First-principles data

PBE gives Pt3Pb2TeS in R3m (-1.5% uniaxial strain along [0001], other dimensions held) (remark: doubtful) a density of states N(E) averaged over approximately EF ± 0.2 eV of 0.272 states/eV per atom.
r2SCAN gives RhCu in Pm-3m a density of states N(E) averaged over approximately EF ± 0.2 eV of 0.758 states/eV per atom, a mean carrier speed at the Fermi energy of 4.456 10⁵ m/s, a spin polarization near the Fermi level of -65.71 % and a max. atomic spin moment ms of 1.010 μB.
PBE predicts that CoNi3Ge2Si2 in Pm (+4.5% (001) biaxial strain) has a density of states N(E) averaged over approximately EF ± 0.2 eV of 0.353 states/eV per atom.
WC+SOC gives Sn5Ge3 in Cm (ordering with Cm symmetry, 38% of pairs unlike) a density of states N(E) averaged over approximately EF ± 0.2 eV of 0.122 states/eV per atom.
revPBE predicts that A15 Nb3Al in Pm-3n has a density of states N(E) averaged over approximately EF ± 0.2 eV of 1.578 states/eV per atom.
PBE+D3(BJ) gives 1T-TaS2 in P-3m1 (+1% uniaxial strain along [1-100], other dimensions held) a density of states N(E) averaged over approximately EF ± 0.2 eV of 0.482 states/eV per atom, a mean carrier speed at the Fermi energy of 5.446 10⁵ m/s, an energy difference ΔE with respect to the unstrained lattice of 1.088 meV atom⁻¹ and a uniaxial stress (+ tensile, − compressive) of 1.749 GPa.
revTPSS gives delafossite PtCoO2 (remark: doubtful) a density of states N(E) averaged over approximately EF ± 0.2 eV of 0.145 states/eV per atom.
TPSS gives TiNbO4 in I-4m2 a density of states N(E) averaged over approximately EF ± 0.2 eV of 0.522 states/eV per atom, a spin polarization near the Fermi level of 73.61 % and a max. atomic spin moment ms of 0.472 μB.